[HSEsol] La2Pd2Au3 (C2/m), (001) surface, 20.1 Å film: density of states within about 0.2 eV of the Fermi level = 0.345 states/eV per atom
[DFT-PBEsol] Ca2Au3Zn6 (P-62m), (10-10) surface, 13.2 Å film (remark: doubtful): density of states within about 0.2 eV of the Fermi level = 0.362 states/eV per atom
[DFT-HSE06] Ti3WIr2, (110)-oriented slab, t_film ≈ 9 Å, surface ∥ parent {110}_cubic, outermost Ir → Co: density of states within about 0.2 eV of the Fermi level = 0.642 states/eV per atom
[OFR2] Ca4ZnAl (P4/mmm): density of states within about 0.2 eV of the Fermi level = 0.733 states/eV per atom
[DFT-PBEsol] Hf5Zn (P4/mmm), (110) surface, 4.4 Å film: density of states within about 0.2 eV of the Fermi level = 1.263 states/eV per atom
[DFT-r2SCAN] tetragonal Zr2NbIn(110) surface (P4/mmm), thickness t = 12.4 Å: density of states within about 0.2 eV of the Fermi level = 1.104 states/eV per atom
[DFT-HSE06] tetragonal Ir3Ge (I4/mcm): density of states within about 0.2 eV of the Fermi level = 0.437 states/eV per atom
[HSE06+D3(BJ)] tetragonal Pd5SnTe2 (I4/mmm), 2D sheet, 2 monolayers: density of states within about 0.2 eV of the Fermi level = 0.322 states/eV per atom
[WC] orthorhombic Sc3NiZn2(010) surface (Cmmm), thickness t = 13.7 Å (remark: doubtful): density of states within about 0.2 eV of the Fermi level = 0.805 states/eV per atom
[DFT-HSE06] monoclinic Y3CoTe(010) surface (P2_1/m), thickness t = 11.6 Å: density of states within about 0.2 eV of the Fermi level = 0.512 states/eV per atom
[DFT-HSE06] CaIrPtSi2 (P4/nmm), (100) surface, 8.2 Å film: density of states within about 0.2 eV of the Fermi level = 0.381 states/eV per atom
[optB88-vdW] tetragonal Y5PdIn4 (P4/mmm): density of states within about 0.2 eV of the Fermi level = 0.594 states/eV per atom
[DFT-PBEsol] Ba2MgAu6Si (R-3m), (11-20) surface, 6.7 Å film (remark: doubtful): density of states within about 0.2 eV of the Fermi level = 0.287 states/eV per atom
[DFT-PBEsol] orthorhombic La3B4(100) surface (Immm), thickness t = 7.9 Å: density of states within about 0.2 eV of the Fermi level = 0.661 states/eV per atom
[r2SCAN+rVV10+SOC] tetragonal CaAgCuSi2(100) surface (I-4m2), thickness t = 6.2 Å: density of states within about 0.2 eV of the Fermi level = 0.307 states/eV per atom
[MS-PBEl] BaPd4Ge4 (I4/m): density of states within about 0.2 eV of the Fermi level = 0.291 states/eV per atom
[DFT-r2SCAN] K2TcCl6, (111) film, about 11 Å thick, with Rb for the outermost K: density of states within about 0.2 eV of the Fermi level = 1.364 states/eV per atom
[DFT-PBEsol] hexagonal Y3Au2Ag3 (P-62m): density of states within about 0.2 eV of the Fermi level = 0.605 states/eV per atom, shear modulus (Hill average) = 33.47 GPa, Young's modulus (Hill average) = 88.91 GPa, elastic constant C11 = 133.2 GPa, elastic constant C12 = 64.86 GPa, elastic constant C13 = 67.64 GPa
[vdW-DF3-opt2] monoclinic LaSc2Rh9(100) surface (C2/m), thickness t = 4.2 Å: density of states within about 0.2 eV of the Fermi level = 1.407 states/eV per atom
[AM05] ScVSb, (001)-oriented slab, ~13 Å thick, indexed on the ordered crystal's axes: density of states within about 0.2 eV of the Fermi level = 0.839 states/eV per atom
[DFT-HSE06] tetragonal SrPdAuAs2(100) surface (P4/nmm), thickness t = 6.7 Å: density of states within about 0.2 eV of the Fermi level = 0.495 states/eV per atom
[DFT-r2SCAN] ScZrBi, (001)-oriented slab, thickness ≈ 8 Å, indices referred to the ordered cell, Li substituted for the outermost Sc: density of states within about 0.2 eV of the Fermi level = 1.074 states/eV per atom
[BEEF-vdW] cubic TiRuFeAl(110) surface (F-43m), thickness t = 6.3 Å: density of states within about 0.2 eV of the Fermi level = 0.903 states/eV per atom, spin polarisation near the Fermi level = -34.91 %, largest spin moment on one atom = 1.868 μB
[DFT (LDA)] tetragonal Ca4Mg5Sc(110) surface (P4/mmm), thickness t = 5.4 Å: density of states within about 0.2 eV of the Fermi level = 0.977 states/eV per atom
[DFT-PBEsol] trigonal CaIr2O6(10-11) surface (P-31m), thickness t = 13.2 Å: density of states within about 0.2 eV of the Fermi level = 0.660 states/eV per atom, spin polarisation near the Fermi level = 31.38 %, largest spin moment on one atom = 0.542 μB
[DFT (LDA)] tetragonal Pt4AgZn5(101) surface (P4/mmm), thickness t = 8.4 Å: density of states within about 0.2 eV of the Fermi level = 0.316 states/eV per atom
[DFT-HSE06] Au2Zn2Al, (010)-oriented slab, ~14 Å thick, indexed on the ordered crystal's axes: density of states within about 0.2 eV of the Fermi level = 0.308 states/eV per atom
[DFT-r2SCAN] W2RuNi, (100)-oriented slab, ~8 Å thick ({110} of the parent tetragonal lattice): density of states within about 0.2 eV of the Fermi level = 0.776 states/eV per atom
[optB88-vdW] orthorhombic Sr2CaGa2Ge2(010) surface (Immm), thickness t = 4.6 Å: density of states within about 0.2 eV of the Fermi level = 0.914 states/eV per atom
[DFT-HSE06] Hf3FeRh2 (P4/mmm), (110) surface, 8.8 Å film (remark: doubtful): density of states within about 0.2 eV of the Fermi level = 0.293 states/eV per atom, largest spin moment on one atom = 2.351 μB
[DFT (LDA)] RuPt3 (P4/mmm) (remark: doubtful): density of states within about 0.2 eV of the Fermi level = 1.170 states/eV per atom
[DFT-PBEsol] BaMnN3 (Cmcm), (100) surface, 6.2 Å film (remark: doubtful: the cells may differ in a second way, such as a distortion that only some of them made, so their differences needn't come from the stated change): density of states within about 0.2 eV of the Fermi level = 0.505 states/eV per atom, spin polarisation near the Fermi level = -21.07 %, largest spin moment on one atom = 0.532 μB